Simulation summary

crystal; symmetry; case; method; remark; result
an isolated pair of neutral Na and Lu atoms; -; lowest electronic state found, relative to the separate atoms; scalar-relativistic LDA; not checked against measurements; "interaction energy (2 Å apart) 2.326 eV; interaction energy (2.2 Å apart) 1.209 eV; interaction energy (2.4 Å apart) 0.591 eV; interaction energy (2.6 Å apart) 0.054 eV; interaction energy (2.8 Å apart) -0.274 eV; interaction energy (3 Å apart) -0.505 eV"
Y interstitial in a-Ta4N5; -; largest-void insertion with ionic relaxation, mean of the per-site values; r²SCAN; "this method missed its lab check; a learned potential made the glass; the glass settled further at some sites; single hops understate the barrier to diffusion"; "barrier of the easiest single hop 2.23 eV; solution energy at the easiest hop's saddle (against bulk Y) 0.28 eV"
reaction Rh(acac)3* → Rh(CH3C(O)CHC(CH2)O)(acac)2* + H* on Rh(111) precovered with 5.7 CO per nm²; -; 1.57 nm² cell, acac: acetylacetonate; rev-vdW-DF2; "this method missed its lab check on clean surfaces' barriers; any barrier to entering the layer is left out"; energy of the transition state relative to the gas-phase reactant -2.05 eV
Ru(10-15): cyclo[C(CH2CH2)CH(O)CHCHCHCH]* → cyclo[C(CHCH2)CH(O)CHCHCHCH]* + H*; -; -; harmonic transition-state theory on rev-vdW-DF2; this method missed its lab check on barriers; "log10 of the forward rate constant in s⁻¹ (200 °C) 11.1; log10 of the forward rate constant in s⁻¹ (300 °C) 11.4; log10 of the forward rate constant in s⁻¹ (400 °C) 11.7; log10 of the backward rate constant in s⁻¹ (300 °C, per site at unit coverages) 4.7"
bare (111) face of Pt; -; one impact of a neutral 14.3 eV Xe atom, target at 0 K, bombarded at 45° to the normal, line of incidence 0.44 and 1.89 Å from two Pt atoms in the top surface plane, depth zero at the highest host atom, negative on the vacuum side; r2SCAN molecular dynamics; one trajectory, not a mean; "kinetic energy of the slab (at 1.3 fs) 0.00 eV; kinetic energy of the slab (at 16.5 fs) 0.00 eV; kinetic energy of the slab (at 30.6 fs) 0.00 eV; kinetic energy of the slab (at 44.8 fs) 0.00 eV; kinetic energy of the slab (at 59.1 fs) 0.01 eV; kinetic energy of the slab (at 74 fs) 0.16 eV"
pristine (010) facet of β-phase Ga2O3; -; "C atom (in C2H3O2; bonded to 3 H and C) of reacted acetic acid (split into C2H3O2 (on Ga) and H (on O)), θ = 0.73 nm⁻²"; HSE06 ΔSCF on r2SCAN+rVV10 geometries; "its lab check passed, but had no case like this; the surface is metastable, as it has a lower form; other products may be lower"; core-level C 1s binding energy (from the vacuum level of the adsorbate-free surface, calibrated to one measured line) 291.65 eV
CuAu-I ordered InGaAs2; P-4m2; O migration by the interstitial mechanism, an ordered alloy, path: the lowest for long-range travel within one plane, charge 0; HSE; "a rival form or path lies close; not checked against measurements"; "migration volume (positive if pressure raises the barrier) 0.6 Å³; slope of the migration barrier with tensile biaxial strain in the (001) plane -39 meV/%; slope of the migration barrier with tensile strain under uniaxial stress along [100] of the tetragonal cell -19 meV/%"
gas-phase reaction CH3C(O)OH + Si(O)(OSiH3)2 → Si(OH)(OSiH3)2(OC(O)(CH3)); -; "second reactant: a molecular model of a silanone, which is an Si=O; surface modeled: silica"; collision theory for hard spheres 5 Å across; "not checked against measurements; no saddle was found, and the real rate may be far lower"; "log10 of an upper bound on the rate constant in cm³ molecule⁻¹ s⁻¹ (100 °C, high-pressure limit) -9.5; log10 of an upper bound on the rate constant in cm³ molecule⁻¹ s⁻¹ (200 °C, high-pressure limit) -9.4; log10 of an upper bound on the rate constant in cm³ molecule⁻¹ s⁻¹ (300 °C, high-pressure limit) -9.4; log10 of an upper bound on the rate constant in cm³ molecule⁻¹ s⁻¹ (400 °C, high-pressure limit) -9.3"
wurtzite ZnO with Mg on 33.3% of the cation sites; -; (0001) film at +3% biaxial strain, one quasi-random Zn32Mg16O48 cell, lowest unconstrained path found for polarization reversal in 48 formula units; HSE06 on r2SCAN+rVV10 geometries; not checked against measurements; switching barrier 51.0 meV per formula unit
beta-Si3N4; P6_3/m, No. 176; Ge incorporated on the Si sublattice (Ge_Si), using elemental reference phases for the atomic chemical potentials; rev-vdW-DF2 with HSE06 band edges; not checked against measurements; "formation energy with Fermi level in mid gap 2.78 eV; most stable charge with Fermi level in mid gap 0.00 e"
amorphous InGaZnO4 of low density (5.24 g/cm³); -; "O atom (bonded to 2 Ga and 1 Zn; 3.02 Å from the defect) at an O vacancy holding two H (charge 0; as two H on metals; the missing O was bonded to 2 Ga and 1 Zn; nearest metals Ga at 1.7 Å, Ga at 1.9 Å, Zn at 3.4 Å, In at 3.9 Å and Ga at 4.1 Å)"; LAK on r2SCAN geometries; "such values missed their lab check; a learned potential made the glass"; quadrupole coupling C_Q of ¹⁷O 4.64 MHz
Fe; Im-3m, No. 229; sheared along [100] on (001), cell otherwise free to relax; GGA-PBEsol; -; "strain energy (at 1.4% shear strain) 0.9 meV/atom; strain energy (at 3.5% shear strain) 5.5 meV/atom; strain energy (at 7% shear strain) 21.8 meV/atom; strain energy (at 10.5% shear strain) 48.4 meV/atom; strain energy (at 14% shear strain) 84.9 meV/atom; strain energy (at 17.5% shear strain) 130.8 meV/atom"